Calculations on monoclinic ZrCuAgTe₃ (space group C2/m) with r²SCAN+rVV10 yield a valence-band separation E_v1 − E_v2 of 0.15 eV.